DFT results

Tetrakis(dimethylamido)hafnium adsorbed on a full inhibitor layer of dichlorodimethylsilane (bound by SiMe2Cl2 + H* → SiC2H6Cl* + HCl; 3.3 per nm²), less one molecule per cell, on a-HfO2 with an OH site density of 6.7 sites/nm² (1.19 nm² periodic slab, gas held at 10 Pa) was studied in transition-state theory on optB88-vdW//r2SCAN+rVV10 (remark: not checked against measurements; one patch of a glass that a learned potential made; with estimated vibrations), where its common logarithm of the fraction of sites occupied by the intact molecule at equilibrium at 250 °C, disregarding reactions equals -6.5. (ethylcyclopentadienyl)(pyrrolyl)ruthenium adsorbed on a full inhibitor layer of (dimethylamino)trimethylsilane (bound by SiMe3(NMe2) + H* → SiC3H9* + C2H7N; 2.8 per nm²) on a-SiO2 with an OH site density of 4.1 sites/nm² (1.45 nm² periodic slab, gas held at 10 Pa) was studied in transition-state theory on rev-vdW-DF2//r2SCAN+rVV10 (remark: not checked against measurements; one patch of a glass that a learned potential made; the slab has a lower form; with estimated vibrations), where its common logarithm of the fraction of sites occupied by the intact molecule at equilibrium at 250 °C, disregarding reactions equals -9.7. Tetrakis(dimethylamido)hafnium adsorbed on a full inhibitor layer of benzoic acid (bound by PhCOOH → C7H5O2* + ½ H2; 2.0 per nm²) on bare W(110) (1.48 nm² cell, gas at 10 Pa) was studied in transition-state theory on rev-vdW-DF2//r2SCAN+rVV10 (remark: not checked against measurements; with estimated vibrations), where its common logarithm of the fraction of sites occupied by the intact molecule at equilibrium at 250 °C, disregarding reactions equals -8.8. Within transition-state theory on r2SCAN+rVV10, (cyclopentadienyl)tris(dimethylamido)zirconium adsorbed on bare TiN(100) (1.16 nm² cell, gas at 10 Pa) (remark: not checked against measurements; crowded by its periodic images) is found to have a common logarithm of the fraction of sites occupied by the intact molecule at equilibrium at 250 °C, disregarding reactions of 0.0.